First-principles data

InAuYCa in P4mm, No. 99 by DFT-r2SCAN → width of hyperbolic range 0.00 eV, mean interband ε2 from 800 to 2500 nm 34